Computed values

## Sn<sub>3</sub>TiSSe<sub>7</sub> (No. 6), (001) biaxial strain, ε = -1.6%
rev-vdW-DF2 results
D(E) averaged from about 0.4 eV below to about 0.4 eV above E<sub>F</sub>: 0.333 states/eV per atom
E(ε) − E(0): 3.493 meV/atom
mean in-plane stress σ<sub>∥</sub> (positive = tensile): -1.439 GPa